* IInTe [P21/c, No. 14], at the lattice parameters of AuTeI: r2SCAN+D3(BJ) calculated minimum direct band gap 1.463 eV
* CdK2Se4Si [I-4, No. 82]: HSEsol calculated minimum direct band gap 2.829 eV
* Bi2MgO6Ti [R-3, No. 148]: B3LYP calculated minimum direct band gap 4.134 eV
* ScGa2AlO6 [Cm]: GW (G₀W₀@PBE) calculated minimum direct band gap 4.580 eV
* beta-Si3N4 [P63/m], -1.6% uniaxial strain along [0001]: HSE06@PBE calculated minimum direct band gap 6.195 eV; vs experiment: unstrained Si3N4 (c (cubic), Fd-3m): band gap 4.8 eV
* CdO4Sn3 [P4mm, No. 99], at the lattice parameters of Sn3MgO4: PBE0@PBE calculated minimum direct band gap 2.388 eV
* Zr3HfO8 [P4/mmm]: DFT-r2SCAN calculated minimum direct band gap 3.917 eV
* InLuO7Si2 [C2, No. 5]: HSE06@PBE calculated minimum direct band gap 5.141 eV